Computed values

With r2SCAN meta-GGA, we obtain for hexagonal Be$_{3}$Ca (P6$_{3}$/mmc, no. 194) a density of states within about 0.4 eV of the Fermi energy of 0.390 states/eV per atom.